Calculated properties

Formula & Space group & Case & Method & Result \\
\hline
SiSn & Imm2, no. 44 & - & SevenNet-0 (machine-learned potential) & ΘD (elastic) 216.1 K \\
Cs2PtC2 & P-3m1, no. 164 & +3% uniaxial strain along [0001] & DFT (PBEsol) & softest optical mode frequency at q = 0 (negative if unstable) 28.19 cm⁻¹; mean high-frequency relative permittivity 6.161; long-wavelength index of refraction (isotropic average) 2.482 \\